DFT results

According to G0W0 from PBEsol, Fe3Ni (P4/mmm) has an inelastic lifetime τ of 2 eV electrons from PBEsol-based G0W0 of 2.7 fs, an inelastic mean free path λ for electrons at 2 eV from one-shot GW with a PBEsol starting point of 0.9 nm, an inelastic lifetime τ of 2 eV holes from PBEsol-based G0W0 of 2.5 fs and a majority-to-minority electron IMFP ratio λ↑/λ↓ at 2 eV from G₀W₀ with a PBEsol starting point of 21.5.

At the G0W0 from PBEsol level, Fe<sub>2</sub>CoRh (Pmma) shows an inelastic lifetime τ of 2 eV electrons from PBEsol-based G0W0 of 2.1 fs, an inelastic mean free path λ for electrons at 2 eV from one-shot GW with a PBEsol starting point of 1.4 nm, an inelastic mean free path λ for electrons at 5 eV from one-shot GW with a PBEsol starting point of 1.2 nm, an inelastic lifetime τ of 2 eV holes from PBEsol-based G0W0 of 5.0 fs, a hole λ<sub>inel</sub> (2 eV, G₀W₀ on PBEsol) of 0.7 nm and a majority-to-minority electron IMFP ratio λ↑/λ↓ at 2 eV from G₀W₀ with a PBEsol starting point of 17.3.

According to G0W0 from PBEsol, Fe<sub>2</sub>Pd (P4/mmm) has an inelastic lifetime τ of 2 eV electrons from PBEsol-based G0W0 of 2.3 fs, an inelastic mean free path λ for electrons at 2 eV from one-shot GW with a PBEsol starting point of 0.9 nm, an inelastic mean free path λ for electrons at 5 eV from one-shot GW with a PBEsol starting point of 1.1 nm, an inelastic lifetime τ of 2 eV holes from PBEsol-based G0W0 of 3.4 fs, a hole λ<sub>inel</sub> (2 eV, G₀W₀ on PBEsol) of 0.7 nm and a majority-to-minority electron IMFP ratio λ↑/λ↓ at 2 eV from G₀W₀ with a PBEsol starting point of 33.3.